{"compound": "cubic AlSb", "system": "Ir-on-Al substitution (Ir_Al)", "method": "HSE06", "distance from the Ir atom to its nearest neighbour, Sb (charge 0) [Å]": 2.55, "displacement of the Ir atom from the lattice site (charge 0) [Å]": 0.25, "distance from the Ir atom to its nearest neighbour, Sb (charge -1) [Å]": 2.56, "displacement of the Ir atom from the lattice site (charge -1) [Å]": 0.22, "distance from the Ir atom to its nearest neighbour, Sb (charge -2) [Å]": 2.55, "displacement of the Ir atom from the lattice site (charge -2) [Å]": 0.23}